{"formula": "Ag₃P₁₁", "sg": "Cm, monoclinic", "xc": "DFT (r2SCAN)", "remark": "doubtful: the result may have an error that comes from the set-up or the analysis", "maximum first-shell P–neighbour separation r_max [angstrom]": 2.563}
{"formula": "Co₃Pt₂", "sg": "P3̄m1, trigonal", "case": "+1.5% biaxial strain in the (0001) plane", "xc": "PBEsol+DMFT", "maximum dynamically screened moment of a d shell in the paramagnetic state [μB]": 1.210, "max. d-shell μ_inst [μB]": 1.771, "ratio of the quasiparticle effective mass to the band mass": 2.500}
{"formula": "Zr₂PdMn₃Al₂", "sg": "P3m1, trigonal", "xc": "hybrid DFT (HSE06)", "average volume per atom [Å^3/atom]": 18}
{"formula": "CuAgPtNiAl₄", "sg": "Pmmm, orthorhombic", "xc": "rMS-RPBEl", "density of states N(E) averaged over approximately EF ± 0.2 eV [states/eV per atom]": 0.220}